Computed values

We ran r2SCANh on Sr2Ag2SeTeF2 in Cmm2 and found that its computed band gap E_g is 2.15 eV.
When gold monosulfide in C2/m is calculated with LDA (VWN), the computed band gap E_g is 0.38 eV.
When CrAu2 in I4/mmm is calculated with PBEsol (remark: doubtful), the MAE (positive for easy axis) is 0.093 meV per atom.
We ran LDA on IrCo3 in Imm2 and found that its V/N is 11.1 Å³ per atom.
When C6H9N3S2 in P21 (biaxially strained by -1.2% in the (001) plane) is calculated with rVV10, the electron band mass is 1.96 m_e.
When Li2MgCl4 in Cmmm is calculated with LDA, the ΔE_f is -2.13 eV/atom.
When indium antimonide in Cmcm (biaxially strained by -1% in the (100) plane) is calculated with LAK, the near-Fermi-level density of states (DOS, window half-width ≈ 0.4 eV) is 0.362 states/eV per atom.
We ran SevenNet-0 (machine-learned potential) on MgScNO in Pbcm and found that its Hill-averaged shear modulus G_H is 58.56 GPa, its E_Hill is 152.9 GPa, its ν_H is 0.305, its aggregate compressional wave velocity V_P is 7.973 km s⁻¹, its isotropic aggregate V_S is 4.220 km s⁻¹ and its elastic Debye temperature θ_D is 604.6 K.